Task: estimate the hybrid DFT (HSE06) result for a B vacancy defect paired with N-site O in c-BN (charge 0, spin 1, about C3v symmetry, nucleus: N with 3 B at 1.51 to 1.52 Å, with the most spin, mean of 3 alike).
Answer: a_iso(¹⁴N) 26.0 MHz, nitrogen-14 anisotropic hyperfine parameter (A∥ − a)/2 14.4 MHz, CQ(¹⁴N) 1.67 MHz, asymmetry parameter η 0.09, Voronoi atomic spin population ρ 0.540 electrons and net s-electron spin within the atom's projector augmented-wave sphere 0.025 electrons

Q: What does r2SCAN on HSE06 geometries give for a Rh interstitial defect in wurtzite GaN (charge 0, spin 1/2, about C1 symmetry, nucleus: N with 4 Ga at 1.91 to 2.12 Å and 1 Rh at 2.29 Å, 2.29 Å from the atom with the most spin) (remark: in a test radical the isotropic part was over 25% off the all-electron value)?
A: The a_iso(¹⁴N) is 15.0 MHz and the nitrogen-14 anisotropic hyperfine parameter (A∥ − a)/2 is 3.72 MHz.

Q: What does r2SCAN on HSE06 geometries give for Al-site Sc paired with Al-site Hf in wurtzite AlN (charge -1, spin 1, about Cs symmetry, nucleus: N with 3 Al at 1.86 to 1.87 Å, 1 Sc at 2.13 Å and 1 Hf at 2.79 Å, 2.79 Å from the atom with the most spin) (remark: in a test radical the isotropic part was over 25% off the all-electron value)?
A: The a_iso(¹⁴N) is 3.84 MHz and the nitrogen-14 anisotropic hyperfine parameter (A∥ − a)/2 is -0.67 MHz.

Task: estimate the r2SCAN on HSE06 geometries result for Tc on Si's site in beta-Si3N4 (P63/m) (charge 0, spin 1/2, about Cs symmetry, nucleus: N with 2 Si at 1.70 to 1.71 Å and 1 Tc at 1.90 Å, 1.9 Å from the atom with the most spin, mean of 2 alike) (remark: in a test radical the isotropic part was over 25% off the all-electron value).
Answer: a_iso(¹⁴N) 3.86 MHz and nitrogen-14 anisotropic hyperfine parameter (A∥ − a)/2 5.28 MHz